1. Mo3Ru5 (#187): PET-MAD-S 1.6 (machine-learned potential) lowest zone-center optical phonon frequency (negative if imaginary) 35.74 cm⁻¹
2. Ti5TaAl2C4 (#164), neutral Vac_Ta, 48-atom cell, from the pure elements: SevenNet-l3i5 (machine-learned potential) defect formation energy 5.53 eV
3. zinc diarsenide(001) surface (#96), 14.5 Å film: PBEsol+U (remark: doubtful: it includes the strain energy of another functional's geometry) γ_surf 0.42 J m⁻²
4. ScIn2Ga4AlAs8 (#6): SCAN (remark: doubtful: it includes the strain energy of another functional's geometry) alloy formation enthalpy from the Pm parent compounds In3Ga4AlAs8 and Sc3Ga4AlAs8 2.066 meV/atom
5. Hf6GeAs2 (#189): PET-OMat-S (machine-learned potential) elastic tensor component C44 79.21 GPa, Hill-averaged Poisson ratio 0.290, speed of sound (longitudinal, polycrystalline) 4.238 km/s, isotropic aggregate V_S 2.303 km/s, Debye temperature from elastic wave velocities 284.6 K
6. ScBiTe3 (#160), ultrathin sheet, 1 layer: HSE06+D3 cleaving energy 0.31 J m⁻²
7. Ca3YHf2As6 (#12): MACE-MPA-0 (machine-learned potential) K_0 67 GPa
8. TiPt9Cu2 (#123), neutral Vac_Pt (site 3 of 4), 48-atom cell, from the pure elements: DFT-PBEsol defect formation energy 1.68 eV
9. SrHOI (Pnma), (010) surface, 10.5 Å film: HISS VBM depth below vacuum 6.19 eV
10. La6RhSn2 (#157), neutral H_i, 27-atom cell, from the pure elements: optPBE-vdW (remark: doubtful: it includes the strain energy of another functional's geometry) defect formation energy -0.79 eV
11. La3ScAl4O12 (#229): DFT-PBEsol (remark: doubtful) hole eff. mass (directional harmonic avg.) 0.821 mₑ
12. Cs2BiF6 (#164), neutral F_i, 27-atom cell: r2SCAN+D3(BJ)-ATM+SOC (remark: doubtful: the average over energy may be far from the value at the Fermi level itself, and can even change the other way) mean density of states in a window of roughly ±0.4 eV centred on E_F 0.173 states/eV per atom
13. RuRhZnSn (F-43m), Ga substituting for Zn, 1 in 8: PET-OMat-S (machine-learned potential) substitution energy E_sub -0.42 eV
14. Pa3P4 (I-43d), As substituting for P, 1 in 16: OFR2 (remark: doubtful: it includes the strain energy of another functional's geometry) substitution energy E_sub 0.38 eV
15. Y5Ir2In4 (#55), neutral In_Ir, 44-atom cell: DFT-r2SCAN mean density of states in a window of roughly ±0.4 eV centred on E_F 0.506 states/eV per atom
16. KLiZnTe2(100) surface (#12), 12.0 Å film: DFT (LDA) EA 2.62 eV
17. Cu4AlInS6 (#8): r2SCAN+SOC calculated band gap E_g 0.00 eV
18. cation-ordered wurtzite Zn3WN4, Au_Zn (site 2 of 2), 1 in 12: PET-OMat-S (machine-learned potential) substitution energy E_sub 3.15 eV
19. GaAl7P8 (#111), Hg_Al (site 2 of 4), 1 in 14: DFT (LDA) (remark: doubtful: it includes the strain energy of another functional's geometry) substitution energy E_sub 2.09 eV
20. Zr2O(11-20) surface (#164), 4.9 Å film: DFT (LDA) (remark: doubtful: it includes the strain energy of another functional's geometry) γ_surf 2.12 J m⁻²
21. Sr2MoO5 (#12), Rb_Sr (6-fold site), 1 in 8: DFT-r2SCAN substitution energy E_sub 4.33 eV
22. Ir2Co3 (P-6m2): DFT (LDA) mean density of states in a window of roughly ±0.4 eV centred on E_F 1.339 states/eV per atom, electron spin polarization in an energy window around E_F 0.54 %, maximum spin magnetic moment on a single atom 1.656 μ_B
23. Ca2Pt4CuSi3 (#115), neutral Cu_Pt (site 3 of 3), 30-atom cell: DFT-HSE06 mean density of states in a window of roughly ±0.4 eV centred on E_F 0.413 states/eV per atom
24. MgIn2O4 (Imma), Ag substituting for Mg, 1 in 4: DFT-r2SCAN calculated max. energy gap near E_F 0.372 eV, calculated electronic gap between occupied and empty levels 0.158 eV